Calculated properties

Task: estimate the TM result for the point defect Sn$_\text{Al}$ (site 2 of 2) in Al2 As5 B1 Ga2 in R3m, #160 (1 of 8 replaced) (remark: doubtful: it includes the strain energy of another functional's geometry).
Answer: substitution energy 1.5 eV